Calculated properties

## La$_2$Pt$_3$ZnSn$_4$ (P-4m2)
DFT-r2SCAN results
crystal density: 10.2 g cm⁻³